Computed values

Task: estimate the r2SCAN+rVV10 result for monoclinic (P21/c) Hf0.5Zr0.5O2 with Al on 6.25% of the cation sites, Ti on 3.12% of the cation sites and compensating vacancies on 1.56% of the O sites (stress-free, one quasi-random Zr15Hf14Al2TiO63 cell) (remark: not checked against measurements).
Answer: polycrystalline bulk modulus in the Hill approximation 205 GPa and G_VRH 84 GPa

Task: estimate the optB86b-vdW on r2SCAN geometries result for zirconium at the palladium position in palladium silicide (space group P-62m) (the lowest of the inequivalent sites) (remark: not checked against measurements; the whole cell distorts, so it may depend on the cell's size).
Answer: defect formation energy of dissolved Zr, chemical potentials fixed by bulk Zr and bulk Pd -0.32 eV

Q: What does r2SCAN+rVV10 give for perovskite CaTiO3:Ba,Zr (2 Ba_Ca + 2 Zr_Ti per 8 f.u.) (one quasi-random cell, stress-free, space group Cc, pseudocubic axes a ≤ b ≤ c) (remark: not checked against measurements)?
A: The lattice constant a is 3.903 Å, the unit-cell edge length b is 3.903 Å, the c is 3.973 Å and the unit-cell volume per formula unit (V/Z) is 60.51 Å³.

Q: What does rev-vdW-DF2 give for cyclo[C(CH2CH3)(SiH3)CHCHCHCH](ads) → EtCp(ads) + SiH3(ads) on NiSi(010) with Ni/Si termination (b < a < c setting) (remark: not checked against measurements; a pose with a barely broken bond is lower)?
A: The surface reaction energy ΔE, each adsorbate in its own cell is -0.20 eV.

Task: estimate the r2SCAN result for an O vacancy with added F near the interface of SiO2 on the polar faces of 4H-SiC (3.1 Å into the amorphous SiO2 from interface 1, the Si face, (0001), of 4H-SiC against SiO2) (remark: one site in one model; not checked against measurements).
Answer: E_bind of F (isolated-atom reference, positive = stable against loss of the atom), same charge +1 with and without the atom 7.01 eV, E_bind of F (isolated-atom reference, positive = stable against loss of the atom), same charge 0 with and without the atom 4.61 eV, E_b(F) (free-atom reference, E_F = E_V of 4H-SiC, positive if bound) 6.38 eV, binding energy with respect to free atomic fluorine for a mid-gap Fermi level in 4H-SiC (positive means favourable) 5.40 eV and energy cost of removing the bound F as a free atom with E_F at the conduction band edge of 4H-SiC 4.70 eV

Q: What does HSE06 ΔSCF give for an added F atom (bonded to 1 Si at 1.62 Å; 0.2 Å into the Si from the interface) at an N vacancy with added 2 F (charge 0; spin moment 1 μB; at the interface) in a stack of Si3N4/Si(001) (remark: atoms' shifts narrowly missed their lab check; one small model of the interface; the mean of any spin-split line)?
A: The F 1s BE (vs. Si VBM, calibrated to one measured peak) is 684.85 eV.

Q: What does r2SCAN give for Ni in the Σ5 (001) twist grain boundary of FCC Cu (one solute atom per 0.64 nm²) (remark: not checked against measurements)?
A: The surface binding energy of the solute relative to a substitutional site in bulk Cu, negative for binding, at the most stable site on either fracture surface is -0.02 eV.

Task: estimate the DD-r2SCAN result for carbon at the oxygen position in baddeleyite (zirconia) (on the O site with 3 Zr neighbours at a mean 2.09 Å, net spin 1 μB at charge +1 and 0 μB at charge 0, in a metastable form at charge 0) (remark: one charge is never the lowest (negative U)).
Answer: mass-weighted displacement ΔQ between charge states +1 and 0 1.89 amu^½ Å and largest single-atom relaxation between charge states +1 and 0 0.11 Å

Task: estimate the r2SCAN+rVV10 result for the reaction O(surface) + H2S(g) → S(surface) + H2O(g) on initially bare rutile GeO2(110), after replacing 0.9 O per nm² by S (1.07 nm² cell) (remark: not checked against measurements; sensitive to the slab's thickness).
Answer: avg. reaction energy, zero to current coverage -0.01 eV

Q: What does HSE06 on r2SCAN+rVV10 geometries give for Sr:ZrO2, monoclinic P21/c, with Sr on 3.12% of cation sites, compensating V_O on 1.56% and uncompensated V_O on 3.12% of O sites (stress-free, one quasi-random Zr31SrO61 cell) (remark: not checked against measurements)?
A: The relative energy (polar Pca2_1 phase = 0) is -38.6 meV per formula unit.

Task: estimate the r2SCAN+rVV10 result for the reaction SiH3* → SiH2* + H* (decomposition of an adsorbed fragment; the group's H moves to a surface Si atom that is bonded to its site) at the two atoms of one dimer (Si-SiH3 and bare Si) on otherwise H-covered cubic SiC(001)-2×1 (3C polytype) (1.52 nm² cell).
Answer: TS distance between the H and Si atoms that become bonded 1.77 Å, TS bond length of the Si–H bond that is cleaved 1.78 Å and lower bound on ν_imag at the transition state 1134 cm⁻¹

Task: estimate the HSE06-D3(BJ)//r2SCAN+rVV10 result for the reaction O-Al(NMe2)2* + NH3 → O-Al(NH2)(NMe2)* + HNMe2 (co-reactant's ligand exchange; following O-H* + Al(NMe2)3 → O-Al(NMe2)2* + HNMe2; the grafted Al is bonded to one O and one OH of the surface) on α-cristobalite SiO2(101) with a single-silanol density of 4.9 nm⁻² (1.63 nm² cell).
Answer: computed HOMO–LUMO gap of the thin slab before reaction (including surface states) 5.01 eV, E_HOMO − E_vac of the slab before the reaction step -6.07 eV, energy of the slab's lowest unoccupied state relative to the vacuum level before reaction -1.06 eV, computed thin-slab E_g including surface states after reaction and desorption of any gaseous byproduct 4.83 eV, vacuum-aligned highest occupied eigenvalue of the slab in the final state without any gas-phase product -6.01 eV and lowest unoccupied energy level of the product slab with respect to vacuum, without any gaseous by-product -1.18 eV

Q: What does rev-vdW-DF2 give for Si/Ti-terminated Ti5Si3(0001) with adsorbed cyclo-CH(SiCl3)CHCHCHCH (remark: the program warned about an electronic state)?
A: The change in zero-point energy upon adsorption is -0.05 eV, the Bader net charge Q_ads is -1.23 e, the adsorbate-induced work function change, one adsorbate per 1.44 nm² is -0.22 eV and the highest harmonic wavenumber of the adsorbate is 3103 cm⁻¹.

Q: What does PBEsol on rescaled r2SCAN geometries give for a freestanding [100]-oriented nanowire, 0.42 nm in diameter, of zirconium disilicide (space group Cmcm) (3 atoms per repeat, as ZrSi2, 300 K, current along the wire) (remark: not checked against measurements; another spin state competes)?
A: The ballistic Landauer conductance is 1.84 G₀, the specific ballistic conductance G_b/A is 1.07 ×10¹⁵ S/m², the ratio of ballistic conductance per cross-sectional area to that of the bulk is 3.13, the conductivity normalised by its bulk value at the same constant τ is 2.04 and the majority-spin ballistic conductance fraction G_maj/(G_maj + G_min) is 73 %.

Task: estimate the HISS result for interstitial hydrogen paired with a germanium vacancy in zinc blende Si0.5Ge0.5 (an ordered alloy, net spin 0 μB at charge -1 and 1 μB at charge -2) (remark: the same atoms are lower as another defect; the spin is unsure; a lower electronic state was found; such values missed their lab check).
Answer: E_rel (q = -1, from the q = -2 geometry) 0.22 eV, Huang–Rhys factor in charge state -1, starting from the geometry of charge state -2 18, effective vibrational energy ħΩ of the charge -1 state along the -1/-2 configuration coordinate 13 meV, E_rel (q = -2, from the q = -1 geometry) 0.23 eV, Huang–Rhys factor in charge state -2, starting from the geometry of charge state -1 20 and effective vibrational energy ħΩ of the charge -2 state along the -1/-2 configuration coordinate 11 meV

Task: estimate the r2SCAN result for an N vacancy with added H and F near the interface of Al2O3 on GaN(0001) (1.5 Å into the GaN from interface 1, the Ga face, (0001), of GaN against Al2O3) (remark: one site in one model; the defect moves or rebonds away from this site; includes a wider rearrangement of the stack; its depth differs with its charge; not checked against measurements).
Answer: passivation reaction energy (negative if exothermic) exchanging atoms with H2 molecules and F2 molecules at a Fermi level at mid-gap of GaN -3.08 eV and passivation reaction energy (negative if exothermic) from HF (Fermi level at mid-gap of GaN) -0.27 eV

Task: estimate the RPBE on r2SCAN geometries result for vacancy-mediated migration of gold in Ni2Al3 (space group P-3m1) (on Al's site, paired with a vacancy of Al) (remark: not checked against measurements; activation energies built on it missed their lab check).
Answer: migration barrier within the (001) plane 0.94 eV, upper bound on the migration barrier for three-dimensional diffusion 1.62 eV and highest saddle-point energy for solute jumps, relative to the most stable solute–vacancy pair 0.94 eV

Q: What does r2SCAN give for an In atom (bonded to 6 O; 3.80 Å from the defect) at interstitial H (charge -1; as H on metal; nearest metals Zn at 1.6 Å, Zn at 2.2 Å, Zn at 2.7 Å, In at 2.8 Å and Zn at 3.0 Å) in amorphous In-Zn-O with In:Zn = 2:1 (remark: not checked against measurements; a learned potential made the glass; usually not the lowest form at this charge; includes a lasting rearrangement of the glass; without the cell's charged background, about 0.2 eV higher per unit of positive charge; with the core hole its sign may differ)?
A: The initial-state In 1s core-level binding energy shift relative to the In average in the defect-free film is -0.06 eV and the initial-state chemical shift of the In 1s XPS binding energy from the same atom's defect-free value is 0.02 eV.

Q: What does BEEF-vdW on rev-vdW-DF2 geometries give for an ordered monolayer of the phosphonic acid C8H19O3P (R-PO(OH)2 → RPO3H* + H*, R = octyl, H* on a surface anion) on bare (110) surface of RuO2 (3.4 molecules per nm², 2 per cell) (remark: this kind of calculation missed its lab check; r2SCAN+rVV10's magnetism here may be an artefact; such changes were mostly too negative; without spin, though the layer may be magnetic)?
A: The WF shift vs. uncoated substrate is -0.23 eV.

Task: estimate the r2SCAN+rVV10 result for an O atom (in C5CrO5; bonded to C; O-C 1.14 Å; one of 2 alike) of the adsorbed product of the step Cr(CO)6 → Cr(CO)5* + CO on hydroxylated monoclinic HfO2(-111), with 2.3 terminal OH and 2.3 bridging OH per nm² (coverage 0.76 per nm²) (remark: the product may have lower forms).
Answer: z coordinate relative to the highest non-hydrogen atom of the slab without adsorbate 2.9 Å

Q: What does HSE06 give for O interstitial near the amorphous HfO2/amorphous InGa3Zn2O8 interface (3.4 Å into the amorphous HfO2 from interface 2, bonded to 2 Hf + 1 O at charge +2, bonded to 3 Hf at charge -2, Fermi level at the VBM of amorphous InGa3Zn2O8, against O2 molecules) (remark: one site in one model; includes a wider rearrangement of the stack; not converged with the cell's size; not checked against measurements)?
A: The formation energy of the defect with charge q = +1 is -0.48 eV.

Q: What does r2SCAN give for an O atom (bonded to 3 In; 3.53 Å from the defect) at an O vacancy holding one H (charge -1; as H on metal; the missing O was bonded to 4 In; nearest metals In at 1.9 Å, In at 2.0 Å, In at 2.3 Å, In at 2.9 Å and Zn at 3.7 Å) in amorphous In-Zn-O with In:Zn = 5:1 (remark: not checked against measurements; a learned potential made the glass; it may ionize in a larger cell; metals trap two of the electrons, and in HSE06 such forms are almost never as stable as charge +1; without the cell's charged background, about 0.2 eV higher per unit of positive charge; with the core hole its sign may differ)?
A: The initial-state O 1s core-level binding energy shift relative to the O average in the defect-free film is -0.28 eV and the initial-state chemical shift of the O 1s XPS binding energy from the same atom's defect-free value is -0.15 eV.

Q: What does RPBE ΔSCF on r2SCAN+rVV10 geometries give for a C atom (bonded to 2 H, N and C; one of 4 alike) of intact adsorbed Hf(NEtMe)4 on O-covered Mo(110) (0.50 ML, threefold sites, 2×1) (coverage 0.55 per nm²) (remark: not checked against measurements; at best metastable, as a reacted form is lower)?
A: The core-level C 1s binding-energy shift (relative to C bonded to 2 H, N and C in gaseous Hf(NEtMe)4, after adding the adsorbate-free surface's work function) is -0.97 eV.

Q: What does HSE06 give for a near-interface Ge dangling bond with three Ge back-bonds at HfO2/Ge(001) (0.7 Å into the Ge from interface 2, the lower (001) face of Ge against HfO2, total charge 0, reaction: Ge-H + H′2 → Ge-H′ + HH′) (remark: one path at one site in one model; an end point may not be fully relaxed; more than one step, with one saddle converged; not checked against measurements)?
A: The reverse reaction barrier is 1.25 eV.